Simulation summary

formula & system & functional & remark & core-level Cu 2p3/2 binding energy (from the Fermi level, calibrated to one measured line) [eV] & core-level Cu 2p3/2 binding-energy shift (relative to the substrate's own line) [eV] & initial-state part of the Cu 2p3/2 shift (relative to the substrate's own line) [eV] & final-state (screening) part of the Cu 2p3/2 shift (relative to the substrate's own line) [eV] \\
\hline
pristine copper (111) substrate & surface Cu atom (bonded to 9 Cu, and to Si of the adsorbate; level with the adsorbate-free surface's top heavy atom; one of 2 alike) beside the adsorbed product of the step SiH2Cl* → SiH2* + Cl* (earlier: SiH2Cl2 dissociates at its bond to Cl), coverage = 1.14/nm2 & r2SCAN ΔSCF on r2SCAN+rVV10 geometries & its lab check passed, but had no case like this; the product may have lower forms & 932.99 & 0.18 & 0.24 & -0.06 \\